The (112) surface plane of ordered In0.5Al0.5Sb in No. 115 was studied in r2SCAN meta-GGA (remark: on (112), C next to Al, H to Al and Sb), where its r2SCAN activation energy for dissociation of adsorbed CH4 equals 1.56 eV, its ΔE‡_diss from CH4(g) (r²SCAN) equals 1.464 eV, its r²SCAN co-adsorption energy of adjacent CH4 fragments equals 0.53 eV and its r2SCAN TS energy for CH4 dissociation relative to the gas-phase molecule and clean surface equals 1.46 eV.